Compound & Case & Functional & Remark & 13th highest harmonic normal-mode frequency of the gas species with the glass network fixed [1/cm] & 14th highest harmonic normal-mode frequency of the gas species with the glass network fixed [1/cm] \\
\hline
normal-density SiO2 continuous random network generated by bond switching & one CH4 molecule, at one cell's bottleneck, in a ring of 7 Si and 7 O atoms, centred 2.23 Å from the nearest atom of the undisturbed glass, closest contact H to O 1.95 Å, at the transition state & r2SCAN+rVV10 & the glass is a bond-switching model & 290 & 270 \\